Computed values

crystal, symmetry, case, theory, remark, nuclear quadrupole coupling constant e²qQ/h of ⁶³Cu [MHz]
monoclinic HfO2, P21/c, "Ba on Hf's site next to interstitial Cu, charge 0, spin 1/2, about C1 symmetry, nucleus: Cu with 4 O at 1.90 to 1.93 Å and 2 Hf at 2.55 to 2.56 Å, part of the defect and with the most spin", PBEsol on HSE06 geometries, not checked against measurements, -11.6